DFT results

[DFT (PBEsol)] (0 0 1)-oriented YGe3 surface (No. 63), 7.8 Å thin film: surface energy γ = 1.1 J m-2
[DFT (PBEsol)] BaNiS2 (No. 129): formation energy = -1.3 eV/atom
[DFT (PBE)] LaY5Nb2O14 (No. 12) (remark: doubtful: it includes the strain energy of another functional's geometry): E_mix (ref. La3NbO7 and Y3NbO7, both Cmcm) = -17.39 meV atom⁻¹
[PBE+D3(BJ)] (0 1 0)-oriented Ga2AlP3 surface (No. 44), 17.5 Å thin film: CBM depth below vacuum = 4.3 eV
[HSE06 hybrid DFT] (11-20)-oriented Al2NP surface (No. 156), 7.0 Å thin film: calculated smallest valence-to-conduction band gap at the same k-point = 2.409 eV
[DFT-LDA] selenium monosulfide (No. 3), neutral Se vacancy (VSe) (next to 2 S), supercell of 24 atoms, under selenium-rich conditions (remark: doubtful: it includes the strain energy of another functional's geometry): E_f = 1.1 eV
[DFT (PBEsol)] (1 0 0)-oriented TiNbSi2 surface (No. 71), 5.4 Å thin film: density of states within about 0.2 eV of the Fermi energy = 0.903 states/eV per atom
[DFT-LDA] (0 1 0)-oriented ordered Ga0.5Al0.5As surface (No. 8), 6.0 Å thin film: CBM depth below vacuum = 5.0 eV